Simulation summary

crystal & symmetry & functional & remark & result \\
\hline
Cd$_2$AuZn$_3$ & R-3m, rhombohedral & r2SCAN & - & average volume per atom 17 A^3/atom \\
CrIr$_3$ & Pm-3m, cubic & HSE06 & doubtful & net magnetic moment μ 0.3 μ_B/atom \\